crystal	space group	case	method	result
InAl3P3As	Amm2	at 2 GPa	DFT (r2SCAN)	longest center-to-vertex distance in the As coordination polyhedron 2.535 Å; ΔV/V -2.324 %
Al4P2AsSb	Pmm2	at 2 GPa	DFT (r2SCAN)	longest center-to-vertex distance in the As coordination polyhedron 2.440 Å; ΔV/V -2.455 %
CuPbAsO₄	P1̄, no. 2	-	DFT (r2SCAN)	longest center-to-vertex distance in the As coordination polyhedron 1.711 Å
InGaAlVAs₄	Pm, no. 6	uniaxial strain ε = +2.4% along [100]	DFT (r2SCAN)	longest center-to-vertex distance in the As coordination polyhedron 2.638 Å; strain averaged over the two transverse directions -0.622 %
Al₂In₂PAs₃	C2/m, no. 12	under biaxial strain of +1.2% in the (001) plane	DFT-PBEsol	longest center-to-vertex distance in the As coordination polyhedron 2.883 Å; lattice strain perpendicular to the (001) planes -0.917 %
InGa₂AlAs₄	Pmm2, no. 25	-	hybrid DFT (HSE06)	longest center-to-vertex distance in the As coordination polyhedron 2.610 Å
AsCl₂Br	P1, no. 1	P = 6 GPa	HSE06+D3	longest center-to-vertex distance in the As coordination polyhedron 2.349 Å; ΔV/V -34.57 %
In₄NAs₃	Amm2, no. 38	under biaxial strain of -2.25% in the (001) plane	DFT (r2SCAN)	longest center-to-vertex distance in the As coordination polyhedron 2.686 Å; lattice strain perpendicular to the (001) planes 2.689 %
CoAsO4	C2/m	-2.4% biaxial strain in the (100) plane	r2SCAN+D3(BJ)	longest center-to-vertex distance in the As coordination polyhedron 1.868 Å; lattice strain perpendicular to the (100) planes 1.550 %
InGa3As4	Pmm2	-1% biaxial strain in the (010) plane	hybrid DFT (HSE06)	longest center-to-vertex distance in the As coordination polyhedron 2.615 Å; lattice strain perpendicular to the (010) planes 0.580 %
Al₃PAsSb	C222₁, no. 20	P = 1.5 GPa	DFT (r2SCAN)	longest center-to-vertex distance in the As coordination polyhedron 2.471 Å; ΔV/V -1.967 %
In₂Ga₄NP₄As	P1, no. 1	-	hybrid DFT (HSE06)	longest center-to-vertex distance in the As coordination polyhedron 2.638 Å